Computed values

According to ωB97M-V//ωB97X-D3(BJ), the gas-phase dissociation SiCl2(SH)⁺ → SiCl2⁺ + SH (remark: not checked against measurements) has a ΔE_diss(0 K) of 4.21 eV.
According to a mean-field microkinetic model on optB88-vdW//rev-vdW-DF2 (worse than guessing on published processes), three-step thermal ALD of MoSi2 with Mo(C6H6)2, SiH4 and H2 pulses, in that order, on Si-terminated tetragonal MoSi2(112) (doses: 10 Pa for 2 s then 100 Pa for 10 s then 100 Pa for 10 s, with 5 s purges) (remark: this model missed its lab check; the model has no sink for the precursor's carbon, so any that stays limits growth; saturation is unsure, as dense layers rebuild the surface; self-limited growth) has a net GPC (Mo, 400 °C) of 2.6 atoms/nm² and a net GPC (Si, 400 °C) of 5.2 atoms/nm².
At the r²SCAN ΔSCF on r²SCAN+rVV10 geometries level, a C atom (in C2H6Al; bonded to 3 H and Al, and to Al of the surface) of reacted AlMe2Cl (split into C2H6Al (on Al and O) and Cl (on Al)) on bare non-crystalline Al2O3 (adsorbed at an areal density of 0.90/nm²) (remark: not checked against measurements; one small patch, and a learned potential made the glass; other products may be lower) shows a C 1s core-level shift (CLS) referenced to C coordinated by 3 H and Al in the free AlMe2Cl molecule of 0.64 eV, an initial-state part of the C 1s shift (relative to C bonded to 3 H and Al in gaseous AlMe2Cl) of 1.55 eV and a final-state (screening) part of the C 1s shift (relative to C bonded to 3 H and Al in gaseous AlMe2Cl) of -0.91 eV.
According to CCSD(T)//ωB97X-D3(BJ), the reaction SnO(OH)(g) + e⁻ → SnO⁺(g) + OH⁻(g) + e⁻ (remark: not checked against measurements) has a 0 K thermochemical limit for the reaction of 9.75 eV.
According to ωB97X-D3(BJ), gaseous NbH2⁺ (quintet, rearranged, cation of: niobium dihydride) has a mode 1 harmonic frequency (3 modes sorted low to high) of 802 cm⁻¹, a mode 2 harmonic frequency (3 modes sorted low to high) of 1186 cm⁻¹ and a mode 3 harmonic frequency (3 modes sorted low to high) of 3799 cm⁻¹.
At the PBE0-D3(BJ) level, the gas-phase reaction SiMe3(acac) → SiMe2(acac) + Me (acac: acetylacetonato) shows a d(Si-C) to the leaving ligand in the reactant of 1.864 Å, a total Wiberg-Mayer bond index to the leaving ligand of 0.88, a relaxed stretching force constant of the bond being broken of 290 N/m, a total Bader charge of the departing ligand in the reactant complex of -0.70 e and an electronic dissociation energy with fragments kept at their geometries in the reactant of 431 kJ mol⁻¹.
At the r2SCAN meta-GGA level, an O atom (bonded to 3 In at 2.06 to 2.18 Å) (the higher in coupling of 2 such) in a-InGaZnO (In:Ga:Zn = 10:1:1) (quenched sample no. 1, free of defects) (remark: such values missed their lab check; a learned potential made the glass) shows a C_Q(¹⁷O) of 5.94 MHz and a quadrupolar asymmetry parameter ηQ of 0.52.
At the PBE0-D3(BJ) on r²SCAN+rVV10 geometries level, the reaction B-O + HF → B-F + H-O of one molecule with one B-O bond in borophosphosilicate glass with three B and two P to 14 Si (modelled as Si28B6P4O75) (at one 1.36 Å bond picked as typical, with the attacked B bonded to 3 O, and the leaving O to 1 B and 1 Si at an angle of 127° to the bond) (remark: barely checked against measurements; the glass is a bond-switching model; probably about 0.2 eV too low, to judge by coupled cluster on molecules; the attacked bond doesn't fully break) shows an ETS (vs. free gas + empty glass) of 0.97 eV and an ETS − E(lowest state of the molecule beside the bond) of 1.59 eV.
At the rev-vdW-DF2 level, MoO2 adsorbed on Mo/N-terminated β-Mo2N(001) (remark: this method missed its lab check) shows an adsorption energy ΔE_ads (exothermic negative) of -6.32 eV and a formation energy with Mo(s), H2O(g) and H2(g) as reference states of -2.05 eV.
According to transition-state theory on rev-vdW-DF2//r²SCAN+rVV10, bis(cyclopentadienyl)cobalt adsorbed on amorphous SiO2 film surface with an areal OH density of 4.1/nm² (in-plane cell area 1.45 nm²) (remark: not checked against measurements; one patch of a glass that a learned potential made; the slab has a lower form) has an Arrhenius activation energy of molecular desorption at 250 °C of 0.69 eV, a base-10 logarithm of the rate constant for desorption of the intact molecule in s⁻¹ at 150 °C of 8.8, a base-10 logarithm of the rate constant for desorption of the intact molecule in s⁻¹ at 250 °C of 10.4, a base-10 logarithm of the rate constant for desorption of the intact molecule in s⁻¹ at 350 °C of 11.4 and a base-10 logarithm of the rate constant for desorption of the intact molecule in s⁻¹ at 450 °C of 12.2.
At the B2GP-PLYP-D3(BJ)//ωB97X-D3(BJ) level, gaseous IrCp(CO)(NCMe) (name: (acetonitrile)(carbonyl)(cyclopentadienyl)iridium) (remark: not checked against measurements) shows a vertical ionisation energy (VIE) of 6.27 eV, an AIE of 6.17 eV, an adiabatic electron affinity for forming the anion as weakly bound fragments of 0.45 eV and a VDE (fragmented anion, loosely held together) of 2.42 eV.
At the transition-state theory on optB88-vdW//r²SCAN+rVV10 level, the reaction MoOCl4 → MoOCl3* + Cl* on clean Co(0001) (surface cell area 0.84 nm², p = 10 Pa) (remark: r2SCAN+rVV10 missed its lab check on sticking probabilities; a lower path may exist; its electronic state is in doubt; the adsorbed molecule has a nearly broken bond; the product can fall back, so it assumes a further step that takes 1 s; with estimated vibrations) shows a log10 of the net rate per site in s⁻¹ at 150 °C, ignoring competing reactions of 4.1, a log10 of the net rate per site in s⁻¹ at 250 °C, ignoring competing reactions of 3.7, a log10 of the net rate per site in s⁻¹ at 350 °C, ignoring competing reactions of 3.1 and a log10 of the net rate per site in s⁻¹ at 450 °C, ignoring competing reactions of 2.6.